Q: What does optPBE-vdW give for W$_3$Ta$_2$NbAl$_2$ (space group #6)?
A: The V/N is 16.6 Å^3/atom.

Task: estimate the PET-MAD-S 1.6 (machine-learned potential) result for RuBi$_4$Cl$_2$ (space group #87) (remark: doubtful: it includes the strain energy of another functional's geometry).
Answer: formation energy -0.46 eV per atom